Computed values

When tetragonal In3GaSe4 (I-42m, no. 121) is calculated with GGA-PBE, the lowest zone-center optical phonon frequency (negative if imaginary) is -26.47 cm⁻¹.
When monoclinic MnFe2CoPd2 (P2/m, no. 10) is calculated with PET-OMat-S (machine-learned potential), the lowest zone-center optical phonon frequency (negative if imaginary) is 68.90 cm⁻¹.
When rhombohedral red copper oxide (Cu2O) (R-3m, no. 166) (uniaxially strained by +2.4% along [1-100], zero transverse strain) is calculated with PET-OMAD-S (machine-learned potential) (remark: doubtful: it relaxed to a cell whose proportions differ from the given one's by over 8%), the lowest zone-center optical phonon frequency (negative if imaginary) is 95.24 cm⁻¹.
When AlB2-type zirconium boride (uniaxially strained by +3.6% along [11-20], zero transverse strain) is calculated with PET-OMat-S (machine-learned potential), the lowest zone-center optical phonon frequency (negative if imaginary) is 416.1 cm⁻¹.
We ran PET-MAD-S 1.6 (machine-learned potential) on orthorhombic Tl2InCl3 (Cmmm, no. 65) and found that its lowest zone-center optical phonon frequency (negative if imaginary) is -39.34 cm⁻¹.
When rhombohedral Ge3Si (R3m, no. 160) (+1.2% isotropic strain within the (11-20) plane) is calculated with GFN1-xTB (tight binding), the lowest zone-center optical phonon frequency (negative if imaginary) is 59.50 cm⁻¹.
When tetragonal hafnium(IV) oxide is calculated with LDA, the lowest zone-center optical phonon frequency (negative if imaginary) is 103.6 cm⁻¹.
When cubic diamond (carbon) (+3% isotropic strain within the (001) plane) is calculated with LDA, the lowest zone-center optical phonon frequency (negative if imaginary) is 1254 cm⁻¹.
We ran PET-MAD-S 1.6 (machine-learned potential) on cubic NaCsGeCl6 (F-43m, no. 216) and found that its lowest zone-center optical phonon frequency (negative if imaginary) is 27.90 cm⁻¹.
We ran r2SCAN+rVV10 on hexagonal WMoTe4 (P-6m2, no. 187) (under 4.5 GPa) and found that its lowest zone-center optical phonon frequency (negative if imaginary) is 34.53 cm⁻¹.
We ran PET-OMat-S (machine-learned potential) on tetragonal rutile tin(IV) oxide (-1.5% isotropic strain within the (001) plane) and found that its lowest zone-center optical phonon frequency (negative if imaginary) is 62.19 cm⁻¹.
We ran PET-MAD-S 1.6 (machine-learned potential) on TaNbP2 (P-6m2) and found that its lowest zone-center optical phonon frequency (negative if imaginary) is 172.1 cm⁻¹.
When rhombohedral W4Mo (R-3m, no. 166) ((0001) biaxial strain, ε∥ = +2%, ε⊥ = 0) is calculated with GGA-PBEsol, the lowest zone-center optical phonon frequency (negative if imaginary) is 154.1 cm⁻¹.
When VN (P63/mmc) (+1% biaxial strain in the (0001) plane, other dimensions held) is calculated with GFN1-xTB (tight binding), the lowest zone-center optical phonon frequency (negative if imaginary) is 185.9 cm⁻¹.
When 2H-WSSe (P6_3mc, no. 186) (+2% isotropic strain within the (0001) plane) is calculated with PET-OMat-S+D3(BJ) (machine-learned potential), the lowest zone-center optical phonon frequency (negative if imaginary) is 23.73 cm⁻¹.
When HfTiO4 (P21/c) (-2% uniaxial strain along [100]) is calculated with GGA-PBEsol, the lowest zone-center optical phonon frequency (negative if imaginary) is -145.0 cm⁻¹.